First-principles data

According to r2SCAN+rVV10, Hf0.5Zr0.5O2 (polar orthorhombic Pca2₁) doped with Mg on 3.12% of the cation sublattice and charge-balanced by vacancies on 1.56% of O sites ((111) film at 0% biaxial strain, one quasi-random Zr16Hf15MgO63 cell, single domain, axis 1 the long one and 3 along the polarization as counted from fluorite) (remark: not checked against measurements) has a piezoelectric constant e33 of -1.36 C/m², a piezoelectric constant e31 of -1.44 C/m², a piezoelectric constant e32 of -1.58 C/m², a piezoelectric constant e15 of -0.23 C/m² and a piezoelectric constant e24 of 0.67 C/m².
At the ωB97M-V/SMD//B3LYP-D4 with no outer waters level, [Zn(C6H4O2)(H2O)4] (solvent: water) (octahedral, singlet, ligand bound by 2 phenolic O; ligand, in any protonation state: catecholate) shows an intrinsic atomic orbital charge on Zn of 1.55 e, an intrinsic atomic orbital charge on the catecholate ligand of -1.77 e, a mean intrinsic atomic orbital charge per water ligand of 0.05 e and an intrinsic atomic orbital charge on the most positive H of 0.431 e.
At the DFT-r2SCAN level, Cl at the Σ9 (221)[1-10] symmetric tilt grain boundary in fcc Rh (most stable interstitial site, one solute atom per 0.87 nm²) (remark: this method missed its lab check) shows a segregation energy from a substitutional site in bulk Rh (negative if bound) of -0.60 eV.
According to RPBE//rev-vdW-DF2, Si–Cl bond scission in SiCl* to give Si* and Cl* on Co/Si-terminated CoSi(100) has an activation barrier from the adsorbed reactant of 0.09 eV.
At the DFT-HSE06 level, free-standing h-BN monolayer with an Ru adatom (remark: a hybrid suits the metal reservoir poorly; not checked against measurements) shows a formation energy when neutral (from hcp Ru) of 4.90 eV.
According to scalar-relativistic ωB97M-V, an isolated pair of neutral Ar and Cd atoms (lowest electronic state found, classical scattering by the repulsive part of the potential, by centre-of-mass energy) (remark: not checked against measurements) has a momentum-transfer cross section (at 100 eV) of 4.26 Å², a momentum-transfer cross section (at 300 eV) of 2.52 Å² and a momentum-transfer cross section (at 1000 eV) of 1.34 Å².
According to a mean-field microkinetic model on rev-vdW-DF2 (worse than guessing on published processes), the Cp2MoH2/purge/NH3/purge sequence for thermal ALD of Mo on Mo(110) (doses: 10 Pa for 2 s then 100 Pa for 10 s, with 5 s purges) (remark: this model missed its lab check; the model has no sink for the precursor's carbon, so any that stays limits growth; no growth of Mo, with solid C favoured; that may be false, as this functional puts deposition too far uphill; not yet steady) has a net Mo growth per cycle (100 °C) of 0.00 atoms/nm².
At the LAK on r2SCAN geometries level, a Zn atom (neighbours O at 1.90, 1.94 and 2.23 Å; H at 1.60 Å; nearest metal Zn at 2.84 Å; 1.6 Å from the defect) at interstitial H (charge -1; as H on metal; nearest metals Zn at 1.6 Å, Zn at 2.0 Å, Zn at 2.6 Å, Ga at 3.1 Å and Ga at 3.2 Å) in low-density a-InGaZnO4 model with ρ = 5.53 g·cm⁻³ (remark: such values missed their lab check; a learned potential made the glass; usually not the lowest form at this charge) shows a quadrupole coupling C_Q of ⁶⁷Zn of 38.0 MHz and a field-gradient asymmetry η of 0.44.
At the r2SCAN + spin-orbit coupling level, cubic Laves phase Ir2Sc (r2SCAN structure) (remark: the lattice has imaginary phonons at 295 K in one or more functionals) shows a mean Fermi velocity of 2.49 ×10⁵ m/s.
According to RPBE//rev-vdW-DF2, cyclo[CH(O)CH2CH2CHCHCH]* + O* → cyclo[CCH(O)CH2CH2CHCH]* + OH* on Ru(10-11) (remark: not checked against measurements) has a reaction energy (each species adsorbed separately) of 0.53 eV.
According to optB88-vdW//rev-vdW-DF2, the reaction SiClF2* → SiClF* + F* on Si-terminated Mo5Si3(110) (remark: not checked against measurements) has a reaction energy (each species adsorbed separately) of 0.13 eV.
At the DD-PBE0 on HSE06 geometries level, F replacing O paired with F replacing O (FO–FO) in monoclinic HfO2 (charge -1, spin 1/2, on the O site with 3 Hf at a mean 2.08 Å and the O site with 3 Hf at a mean 2.08 Å, about C1 symmetry, nucleus: O with 3 Hf at 2.02 to 2.09 Å, 3.64 Å from the atom with the most spin) shows an isotropic ¹⁷O hyperfine coupling a of -13.0 MHz, an axial ¹⁷O hyperfine coupling b (A∥ = a + 2b) of -4.87 MHz, a quadrupole coupling eQVzz/h of ¹⁷O of 0.97 MHz and a net spin on the atom (in its Voronoi cell) of 0.063 electrons.
According to B2GP-PLYP-D3(BJ)//ωB97X-D3(BJ), gaseous Sb(NH2)2 (name: diamidoantimony) (remark: not checked against measurements) has a vertical ionization energy of 6.84 eV, an adiabatic ionization energy of 6.37 eV, a vertical electron affinity of 0.28 eV, an adiabatic electron affinity of 0.86 eV and an anion vertical detachment energy of 1.06 eV.
At the DFT-r2SCAN level, 1/2[1-10](111) slip in cubic AlSb in F-43m (in the shuffle set, with 10×10²⁰ free holes per cm³) shows a slip vector length of 4.368 Å.
At the ωB97M-V//ωB97X-D3(BJ) level, the gas-phase EI fragmentation pathway Ge(NH2)2 + e⁻ → [Ge(NH2)]⁺ + NH2 + 2e⁻ (remark: not checked against measurements) shows a thermochemical threshold energy at 0 K of 10.36 eV.
At the r2SCAN-D4//ωB97X-D3(BJ) level, the gas-phase ion-pair formation e⁻ + Si(NMe2)2(OEt) → Si(NMe2)(OEt)⁺ + NMe2⁻ + e⁻ (remark: not checked against measurements) shows a thermochemical threshold energy at 0 K of 9.18 eV.
According to binary-encounter-Bethe (BEB) theory on Hartree-Fock orbitals with an ωB97M-V threshold, gaseous AuCl(C2H4) (name: chloro(ethylene)gold) (remark: not checked against measurements; Hartree-Fock's electronic state may differ from DFT's) has a total electron-impact ionization cross section at 10 eV of 0.0856 Å², a total electron-impact ionization cross section at 12 eV of 0.814 Å², a total electron-impact ionization cross section at 15 eV of 2.39 Å², a total electron-impact ionization cross section at 20 eV of 5.39 Å², a total electron-impact ionization cross section at 30 eV of 9.67 Å² and a total electron-impact ionization cross section at 50 eV of 13.2 Å².
At the r2SCAN+rVV10 level, O-deficient, Sr-doped monoclinic Hf0.5Zr0.5O2 (P21/c), 3.12% of cation sites holding Sr and 1.56% of O sites empty for charge neutrality (clamped to the polar phase's (001) plane at 0% biaxial strain, in its own lowest orientation, one quasi-random Zr16Hf15SrO63 cell) shows a mean Bader charge of Sr of 1.59 e, a mean Bader charge of Hf of 2.72 e, a mean Bader charge of Zr of 2.68 e and a mean Bader charge of O of -1.35 e.
At the transition-state theory on HSE06-D3(BJ)//r2SCAN+rVV10 level, the reaction MoCl5 → MoCl4* + Cl* at a full inhibitor layer of butanoic acid (bound by nPrCOOH + OH* → C4H7O2* + H2O; 4.5 per nm²) on a-Al2O3 (7.2 OH/nm²) (1.11 nm² cell, gas at 10 Pa) (remark: not checked against measurements; from a constrained structure, not a true saddle; one patch of a glass that a learned potential made; the slab has a lower form; with estimated vibrations) shows a log10 of the rate constant of the reaction from the adsorbed state in s⁻¹ (400 °C) of -13.8.
At the ωB97M-V//ωB97X-D3(BJ) level, the gas-phase dissociation Ti(NH2)(NMe2)⁺ → Ti(NMe2)⁺ + NH2 (remark: not checked against measurements) shows a dissociation energy at 0 K of 3.88 eV.
At the r2SCAN on rescaled PBEsol geometries level, a freestanding 1.4 nm thick membrane with (110) surface orientation, made of cubic AlCo in Pm-3m (7 atomic layers) (remark: not checked against measurements) shows an excess energy over the bulk crystal (0 K) of 0.244 eV/atom and an excess energy per nominal surface area (0 K) of 2.43 J/m².
At the r2SCAN-D4/SMD//B3LYP-D4 level, the aqueous cleavage of the Si-N bond of SiF3-NHSiH3 (a cluster model of silicon nitride) by water (helped by acetic acid) (3 further explicit waters, etchant at 1 mol/L, associative path) (remark: this method missed its lab check) shows a Gibbs energy of the reactant complex relative to the separated reactants (25 °C) of 18.5 kJ/mol, a Gibbs energy of the first intermediate relative to the separated reactants (adduct, 25 °C) of -0.7 kJ/mol, a Gibbs energy of the second intermediate relative to the separated reactants (adduct, 25 °C) of -0.5 kJ/mol, a Gibbs energy of the third transition state relative to the separated reactants (2 H transfers, 25 °C) of 6.7 kJ/mol, a Gibbs energy of the third intermediate relative to the separated reactants (adduct, 25 °C) of -18.5 kJ/mol and a Gibbs energy of the product complex relative to the separated reactants (25 °C) of -51.0 kJ/mol.
At the r2SCAN+rVV10 level, initially bare W(110), after adsorbing 10.6 O per nm² (0.85 nm² cell) (remark: from a provisional projection) shows a mean ICOHP of the intact back bonds to W before the modification (surface W bonded to 2 O of the added atoms) of -2.60 eV and a mean ICOHP of the intact back bonds to W after the modification (surface W bonded to 2 O of the added atoms) of -2.25 eV.
According to r2SCAN + a wind-force scattering model, the hop of a host Ir atom into an adjacent Ir vacancy in cubic Ir in Fm-3m (2.72 Å jump with fractional vector 0, 0.5, 0.5) (remark: this method missed its lab check; the calculated sign isn't robust; its sign is often wrong in transition metals) has an electron-wind coefficient K, the wind's effective charge times the resistivity (negative if pushed along the electron flow) (current along the jump) of 18 μΩ cm.